Computed values

TiGeO4 [P21/c], O vacancy, site 4e at 0.35 0.7 0.66 by r2SCAN with HSE06 band edges (remark: further charges may be stable) => zero-phonon line (ZPL) for hole capture at q = 0 2.72 eV, lattice relaxation energy for hole capture by the 0 charge state 1.27 eV, average phonon energy for hole capture in charge state 0 51 meV, S (Huang–Rhys, lower bound) for h⁺ capture at q = 0 24.8, ΔE_b (classical, nonradiative hole capture, q = 0) 0.41 eV, PL peak position for radiative hole capture by the 0 charge state 1.45 eV